Computed values

| Crystal | Space group | System | experiment | Theory | Remark | Result |
|---|---|---|---|---|---|---|
| tetragonal BaFe2As2 | I4/mmm | -1.5% biaxial strain in the (001) plane | - | revPBE | doubtful | density of states within about 0.2 eV of the Fermi level 0.722 states/eV per atom |
| L11 PtCu | - | - | - | r2SCAN | - | density of states within about 0.2 eV of the Fermi level 0.388 states/eV per atom; mean Fermi velocity 8.060 10⁵ m/s |
| Ti2HfCN2 | I4/mmm | - | - | RPBE | - | density of states within about 0.2 eV of the Fermi level 0.370 states/eV per atom |
| LiRuPb2 | Fm-3m | - | - | PBEsol | - | density of states within about 0.2 eV of the Fermi level 0.508 states/eV per atom; mean Fermi velocity 5.059 10⁵ m/s; Drude plasma energy (mean over directions) 4.714 eV; resistivity times mean free path, ρλ (mean over directions) 13.94 10⁻¹⁶ Ω m²; shear modulus (Hill average) 17.55 GPa; Young's modulus (Hill average) 49.45 GPa |
| NbTi5C2N2 | C2 | +2% biaxial strain in the (001) plane, other dimensions held | - | PBEsol | - | density of states within about 0.2 eV of the Fermi level 0.627 states/eV per atom; energy relative to the unstrained cell 15.21 meV/atom; mean in-plane stress, positive in tension 10.34 GPa |
| RhPtCuAl | F-43m | 9 GPa | - | WC | - | density of states within about 0.2 eV of the Fermi level 0.674 states/eV per atom; mean Fermi velocity 4.056 10⁵ m/s |
| HfCrN2 | P-3m1 | - | - | SCAN | - | density of states within about 0.2 eV of the Fermi level 0.225 states/eV per atom; mean Fermi velocity 5.209 10⁵ m/s; spin polarisation near the Fermi level 21.74 %; largest spin moment on one atom 2.443 μB |
| beta-tin Si | I41/amd | +4.5% uniaxial strain along [110] | - | GFN1-xTB (tight binding) | - | density of states within about 0.2 eV of the Fermi level 0.557 states/eV per atom; mean Fermi velocity 8.078 10⁵ m/s; energy relative to the unstrained cell 19.84 meV/atom; uniaxial stress, positive in tension 8.109 GPa |
| Ta2Nb3C2N3 | Amm2 | - | - | r2SCAN | - | density of states within about 0.2 eV of the Fermi level 0.486 states/eV per atom |
| MnP-type PtSi | - | - | - | r2SCAN | - | density of states within about 0.2 eV of the Fermi level 0.211 states/eV per atom |
| Nb4Zr2C3 | C2/m | fixed Nb4V2C3 cell | - | PBE | - | density of states within about 0.2 eV of the Fermi level 0.604 states/eV per atom |
| AuTl3 | Pm-3n | - | - | PBE | doubtful | density of states within about 0.2 eV of the Fermi level 0.394 states/eV per atom |
| Ni4GeSi3 | R3 | -0.5% biaxial strain in the (0001) plane | - | PW91 | - | density of states within about 0.2 eV of the Fermi level 0.358 states/eV per atom |
| TiAlO3 | R3c | - | - | MS2 | - | density of states within about 0.2 eV of the Fermi level 0.550 states/eV per atom; spin polarisation near the Fermi level 100 %; largest spin moment on one atom 0.935 μB |
| NiAs-type CrSb | - | - | ordered moment 2.8 μB (NiAs type, for Cr, neutron diffraction) | LDA | - | density of states within about 0.2 eV of the Fermi level 0.690 states/eV per atom; spin polarisation near the Fermi level 22.44 %; largest spin moment on one atom 2.270 μB |
| Pt2GeSi | Pmn21 | +1.5% uniaxial strain along [010] | - | PBE | - | density of states within about 0.2 eV of the Fermi level 0.234 states/eV per atom |
| NbWS2Se2 | P-6m2 | +3% strain applied along the [0001] axis | - | PBE+D3(BJ) | - | density of states within about 0.2 eV of the Fermi level 0.486 states/eV per atom; energy relative to the unstrained cell 2.670 meV/atom; uniaxial stress, positive in tension 1.562 GPa |
| InAl3C3 | P-6m2 | -0.75% uniaxial strain along [1-100] | - | PBE | - | density of states within about 0.2 eV of the Fermi level 0.285 states/eV per atom; energy relative to the unstrained cell 0.360 meV/atom; uniaxial stress, positive in tension -1.044 GPa |
| fluorite-type CoSi2 | Fm-3m | -1.6% biaxial strain in the (110) plane | - | LDA | - | density of states within about 0.2 eV of the Fermi level 0.328 states/eV per atom; mean Fermi velocity 7.635 10⁵ m/s; energy relative to the unstrained cell 7.426 meV/atom; mean in-plane stress, positive in tension -6.135 GPa |
| HfZrTi2Si4 | Pm | +1% biaxial strain in the (001) plane, other dimensions held | - | PBE | - | density of states within about 0.2 eV of the Fermi level 0.300 states/eV per atom; energy relative to the unstrained cell 3.353 meV/atom; mean in-plane stress, positive in tension 3.309 GPa |
| MoPdGe | P-62m | - | - | PBEsol | - | density of states within about 0.2 eV of the Fermi level 0.873 states/eV per atom |
| ScRuFe2O6 | R3 | - | - | LDA | doubtful | density of states within about 0.2 eV of the Fermi level 0.457 states/eV per atom; spin polarisation near the Fermi level -60.87 %; largest spin moment on one atom 3.431 μB |
| Tl2VCS | P-6m2 | - | - | PBEsol | - | density of states within about 0.2 eV of the Fermi level 0.586 states/eV per atom; spin polarisation near the Fermi level 72.43 %; largest spin moment on one atom 0.868 μB |
| Zr2Al | I4/mcm | +0.5% biaxial strain in the (001) plane | - | r2SCAN | - | density of states within about 0.2 eV of the Fermi level 1.021 states/eV per atom; energy relative to the unstrained cell 0.643 meV/atom; mean in-plane stress, positive in tension 0.659 GPa |
| IrCoNiAl | F-43m | - | - | PW91 | - | density of states within about 0.2 eV of the Fermi level 0.768 states/eV per atom; mean Fermi velocity 2.543 10⁵ m/s; spin polarisation near the Fermi level -58.03 %; largest spin moment on one atom 1.301 μB |
| Zr3Mo2N5 | R-3m | -1.5% equibiaxial strain in (0001), other strain components zero | - | optB88-vdW | - | density of states within about 0.2 eV of the Fermi level 0.457 states/eV per atom |
| Hf4TiCN4 | R3m | (0001) plane strained biaxially by -1.5% | - | PBEsol | - | density of states within about 0.2 eV of the Fermi level 0.302 states/eV per atom; energy relative to the unstrained cell 8.359 meV/atom; mean in-plane stress, positive in tension -7.961 GPa |
| ε-Ag3Sn | - | - | - | BLYP | - | density of states within about 0.2 eV of the Fermi level 0.301 states/eV per atom |
| Heusler TiRu2Al | - | - | - | PBE | - | density of states within about 0.2 eV of the Fermi level 0.903 states/eV per atom; mean Fermi velocity 3.287 10⁵ m/s; shear modulus (Hill average) 93.52 GPa; Young's modulus (Hill average) 244.3 GPa; elastic constant C11 332.8 GPa; elastic constant C12 148.4 GPa |
| B2 ScRu | - | uniaxial ε_[001] = -3.6%, ε_⊥ = 0 | - | WC | - | density of states within about 0.2 eV of the Fermi level 0.907 states/eV per atom; mean Fermi velocity 5.172 10⁵ m/s |
| Ti3Nb | Pm-3m | - | - | rev-vdW-DF2 | - | density of states within about 0.2 eV of the Fermi level 1.580 states/eV per atom; mean Fermi velocity 3.477 10⁵ m/s |
| In2GaNAs2 | Imm2 | - | - | PBEsol | - | density of states within about 0.2 eV of the Fermi level 0.090 states/eV per atom |